DFT results

We ran r2SCAN meta-GGA on B_Se in zinc-blende ZnSe in F-43m, no. 216 (remark: the spin is unsure) and found that its number of unpaired electrons (q = +3) is 0.0.

When O_P in InAl3P4 in P-43m, no. 215 (chemically ordered alloy) is calculated with HSE06 hybrid DFT, the minimum O–Al interatomic distance in charge state +1 is 1.85 Å, the O off-site displacement, q = +1 is 0.56 Å, the minimum O–Al interatomic distance in charge state -1 is 1.76 Å and the O off-site displacement, q = -1 is 1.02 Å.

When the (Ga_Hf–H_i) defect complex in HfZrO4 in Pc, no. 7 (polar orthorhombic phase, Hf and Zr in alternate (001) planes, charge -1, spin 1/2, about C1 symmetry, nucleus: O with 1 Ga at 1.99 Å, 2 Zr at 2.17 to 2.21 Å and 1 Hf at 2.23 Å, 1.99 Å from the atom with the most spin) is calculated with PBEsol on HSE06 geometries (remark: this charge is never the stable one; the sign means little, as η is near 1), the ¹⁷O quadrupolar coupling constant CQ is -1.56 MHz.

When silicon (space group Fd-3m) with a substitutional selenium concentration of 1.5×10²¹ atoms/cm³ (3.12 at.%) (neutral dopants in a periodic supercell, undoped r2SCAN lattice parameters, without SOC) is calculated with LAK on r2SCAN geometries (remark: not checked against measurements; its carriers are neither clearly free nor bound), the ΔEV on doping (host-core aligned) is -0.183 eV, the band-unfolding weight of the VBM state is 95 % and the fraction of the valence band edge state on selenium is 3.6 %.

When C on Si's site near the interface of SiO2 on the polar faces of 4H-SiC (model 3) (5.1 Å into the amorphous SiO2 from interface 1, the Si face, (0001), of 4H-SiC against SiO2, at a site bonded to 4 O) is calculated with HSE06 hybrid DFT (remark: one site in one model; shallow levels aren't counted), the charge state of lowest formation energy for EF from Ev to Ec of 4H-SiC is 0.00 e.

When Nb at an Zr site in a-Zr41Si11N48 (arithmetic mean over sites) is calculated with r2SCAN meta-GGA (remark: not checked against measurements; a learned potential made the glass; some hops don't start from their lowest state; the electronic state varies in some hops; sites were chosen for an easy hop of the host's atom), the barrier to jump into a neighbouring Zr vacancy is 2.06 eV.

When interstitial C (C_i) diffusion in Ta in P4_2/mnm, no. 136 (at the highest-energy saddle point for 3D diffusion, C coordinated by 5 Ta) is calculated with r2SCAN meta-GGA (remark: rough, from a coarse k-mesh), the relaxation volume is 7.5 Å³.

When a suspended 1.35 nm diameter [2-1-10]-oriented nanowire of Al3Ir in P6_3/mmc, no. 194 (wire stoichiometry Al30Ir10, 40 atoms in the 1D unit cell) is calculated with PBEsol on rescaled r2SCAN geometries (remark: not checked against measurements), the energy ΔE above the bulk crystalline phase (T = 0 K) is 0.494 eV atom⁻¹ and the effective surface energy γ_eff at 0 K (excess energy per nominal area) is 1.75 J/m2.

We ran LAK on r2SCAN geometries on an O atom (neighbours Ga at 1.84 Å (which has 4 O), Ga at 1.84 Å (3 O), Ga at 2.06 Å (6 O); 3.72 Å from the defect) at an O vacancy holding one H (charge 0; as H on metal; the missing O was bonded to 1 In and 2 Ga; nearest metals Ga at 2.0 Å, Ga at 2.3 Å, In at 2.4 Å, In at 2.7 Å and In at 3.5 Å) in amorphous In-Ga mixed oxide with a molar In-to-Ga ratio of 1:1 (remark: a learned potential made the glass; this form is never the stable one in HSE06) and found that its l = 0 component of the spin population in the atom's PAW augmentation sphere is 0.005 electrons and its l = 1 projected spin population in the atom's PAW augmentation sphere is 0.079 electrons.

When Cu on the Mo site at the (103)[010] symmetric tilt grain boundary in C11b MoSi2 (one impurity atom per 0.99 nm²) is calculated with RPBE (remark: not checked against measurements), the solute-induced change in the work of separation per solute atom in the Rice-Wang model, lowest-energy site on either fracture surface (negative = embrittling) is -2.11 eV.

We ran PBE0-D3(BJ)//ωB97X-D3(BJ) on the gas-phase dissociative electron attachment e⁻ + AlMe3(AsH3) → AlMe2(AsH3)⁻ (as loosely held pieces) + CH3 (remark: not checked against measurements; another form is lower in this method) and found that its 0 K thermochemical threshold energy is 2.78 eV.

When an ordered monolayer of the thiol C4H10S (R-SH → RS* + ½ H2, R = butyl) on unmodified aluminum (111) (4.15 molecules/nm², 2 per cell) is calculated with rev-vdW-DF2 (remark: not checked against measurements; a thicker slab binds a little more weakly), the energy of reaction per attached molecule starting from the unfunctionalised substrate and the gas (negative if downhill) is -1.48 eV and the SAM formation energy per area vs the unfunctionalized surface and gas-phase precursor (favorable when negative) is -6.1 eV/nm².

We ran r2SCAN meta-GGA on a struck Al lattice atom in Al2O3 (corundum structure, PKA coordinated by 6 O, 190-atom supercell, T = 0 K, recoil direction about 3° from [000-1] and 61° from the direction to a bonded neighbor, impact parameter 0.2 Å with the Al atom 3.8 Å ahead, single trajectory at a PKA energy of 15.7 eV) (remark: not checked against measurements) and found that its excess potential energy ΔE_pot over the pristine lattice at the trajectory's highest-energy snapshot is 10.80 eV.

When the ligand transfer F* + TiCl4 → Cl* + TiFCl3, which hands Cl to a top Sn atom (originally bonded to 6 F; already with 2 Cl in place of as many F) on (001)-oriented SnF4 surface (in-plane supercell area: 1.65 nm2) is calculated with ωB97M-V//r2SCAN+rVV10 (remark: not checked against measurements), the pre-reaction adsorption energy, negative for a bound state is -0.43 eV, the reaction energy from the separated reactants to the separated products is 0.29 eV, the reaction energy to the adsorbed products, referenced to the separated reactants, excluding desorption is -0.08 eV and the product desorption energy is 0.37 eV.

When heavily doped InGaZnO4 (R3m) in which 1.4×10²¹ rhenium atoms per cm³ replace 11.1% of the zinc atoms (crystal with Ga and Zn in separate layers, periodic array of neutral dopants, at the undoped r2SCAN lattice, lowest competing form, site symmetry m) is calculated with r2SCAN meta-GGA (remark: not checked against measurements), the energy relative to the favoured configuration with site symmetry 1 is 0.13 eV, the avg. NN bond length at the Re atom is 2.092 Å, the shortest distance from Re to an atom in its first coordination shell is 2.005 Å, the largest first-shell Re–neighbor separation is 2.154 Å, the Re off-center displacement is 0.23 Å and the spin magnetic moment per dopant atom is 3.98 μB.

When a vacant O site near the interface of orthorhombic-phase HfO2(100) on amorphous SiO2 (offset 0.3 Å from interface no. 1 toward the interior of the orthorhombic HfO2) is calculated with HSE06 hybrid DFT (remark: one site in one model; includes a wider rearrangement of the stack; this method missed its lab check), the CTL (+2/0) relative to the o-HfO2 VBM is 3.82 eV.

When an intermediate of the gas-phase ligand exchange Sc(MeCp)3 + AlCl3 → Sc(MeCp)2Cl + Al(MeCp)Cl2 (S = 0, new bonds formed and old bonds not yet broken) is calculated with ωB97X-D3(BJ), the Sc–C separation for the bond that undergoes scission in the reaction is 2.65 Å, the Mayer bond index of the Sc-C bond that the reaction cleaves is 0.42, the Al–Cl separation for the bond that undergoes scission in the reaction is 2.22 Å, the Mayer bond index of the Al-Cl bond that the reaction cleaves is 0.75, the scandium–chlorine distance for the bond that the reaction forms is 2.57 Å and the Mayer bond order of the new Sc–Cl bond made by the reaction is 0.53.

When a short-circuited W(110)/HfO2(001)/W(110) capacitor with a polar Pca2_1 film (8 cation planes thick, bcc W strained to fit the film, abrupt single-domain model, polarization counted from cubic fluorite, with 1/2 O added and 1/2 H added for each outermost cation at its top interface) is calculated with TASK on r2SCAN+rVV10 geometries (remark: not checked against measurements), the difference in average electron barrier height of the two interfaces (polarization up minus down) is -0.32 eV.

When an O atom (bonded to 1 In and 2 Ga; 3.23 Å from the defect) at an O vacancy holding one H (charge +1; as H on metal; the missing O was bonded to 1 In, 1 Ga and 1 Zn; nearest metals Ga at 1.8 Å, Zn at 2.3 Å, In at 2.6 Å, Ga at 3.2 Å and Zn at 3.3 Å) in amorphous In-Ga-Zn oxide (In:Ga:Zn = 1:2:1) is calculated with LAK on r2SCAN geometries (remark: such values missed their lab check; a learned potential made the glass), the C_Q(¹⁷O) is 5.70 MHz.

We ran harmonic transition-state theory on optB88-vdW//rev-vdW-DF2 on the surface reaction SiCl4_ads → SiCl3_ads + Cl_ads on Ti5Si3(0001), Si/Ti termination (remark: the same calculation in rev-vdW-DF2 missed its lab check on barriers; the program warned about an electronic state; the barrier may be too low, as DFT didn't follow the whole path) and found that its log10 of the forward rate constant in s⁻¹ at 200 °C is 12.3, its log10 of the forward rate constant in s⁻¹ at 300 °C is 12.3, its log10 of the forward rate constant in s⁻¹ at 400 °C is 12.3, its log10 kb (s⁻¹ per site, unit coverages) at 300 °C is -7.8 and its log10 of the reaction probability per gas-surface collision at 300 °C is 0.0.

We ran DFT (PBEsol) on an individual Ta atom on the (111) surface of Rh (remark: the same calculation in r2SCAN+rVV10 missed its lab check on metal adatoms) and found that its adatom binding energy relative to the free atom (negative = bound) is -8.699 eV.

When the reaction AlH3* + NiCl2* → AlH3Cl* + NiCl* on Al-terminated NiAl(100) is calculated with RPBE//rev-vdW-DF2, the activation energy relative to the separately adsorbed reactants is 0.47 eV.

When a Zn atom (bonded to 4 O; 3.30 Å from the defect) at an O vacancy holding two H (charge 0; as two H on metals; the missing O was bonded to 2 Ga and 1 Zn; nearest metals Ga at 2.0 Å, Zn at 2.0 Å, Ga at 2.3 Å, Ga at 3.2 Å and Ga at 3.2 Å) in amorphous Ga-Zn mixed oxide with a molar Ga-to-Zn ratio of 2:1 is calculated with LAK on r2SCAN geometries (remark: such values missed their lab check; a learned potential made the glass), the C_Q(⁶⁷Zn) is -21.1 MHz.

We ran r2SCAN meta-GGA on the (Pt_Si–Sb_Si) defect complex in Si-I (total magnetic moment 1 μB for q = 0 and 0 μB for q = -1) (remark: the spin is unsure; such energies were too low in their lab check) and found that its E_opt (vertical), electron photoionization to the conduction band from charge -1 is 0.19 eV and its vertical luminescence energy for valence-band hole capture, initial defect charge -1 is 0.59 eV.